First-principles data

r2SCAN+rVV10 gives monoclinic LiAl(CN₂)₂ (C2/m) a density of 2.45 g/cc, a decomposition energy (negative if stable) of 33 meV/atom and a cohesive energy of 5.66 eV/atom.
r2SCAN+U gives CaMnTeO6 (P6322) a density of 4.69 g/cc and a decomposition energy (negative if stable) of 10 meV/atom.
DFT (PBEsol) predicts that TaRhGe (Pnma) has a density of 13.12 g/cc and an electronic density of states at the Fermi level N(EF) of 0.19 per eV per atom.
DFT (r2SCAN) predicts that rhombohedral LiAl₂SbO₆ (R3̄) has a density of 4.94 g/cc and a cohesive energy of 5.39 eV/atom.
Measurements on MnV2O4 (Fd-3m) find a density of 4.74 g/cm³ (cubic spinel, X-ray density). r2SCAN+U gives MnV2O4 (Fd-3m) a density of 4.72 g/cc and a decomposition energy (negative if stable) of 6 meV/atom.
DFT (r2SCAN) gives orthorhombic Ti₂NiB₂ (Immm) a density of 5.63 g/cc, a decomposition energy (negative if stable) of 113 meV/atom, a cohesive energy of 6.00 eV/atom and an electronic density of states at the Fermi level N(EF) of 0.75 per eV per atom.
DFT (PBE) gives cubic Ta₃Pt (Pm3̄n) a density of 17.51 g/cc, a decomposition energy (negative if stable) of -52 meV/atom, a cohesive energy of 7.90 eV/atom and an electronic density of states at the Fermi level N(EF) of 1.36 per eV per atom.
Measurements on Rh5Si3 (Pbam) find a density of 9.47 g/cm³ (Rh5Ge3 type). DFT (r2SCAN) gives orthorhombic Rh₅Si₃ (Pbam) a density of 9.41 g/cc, a decomposition energy (negative if stable) of 42 meV/atom, a cohesive energy of 5.93 eV/atom and an electronic density of states at the Fermi level N(EF) of 0.51 per eV per atom.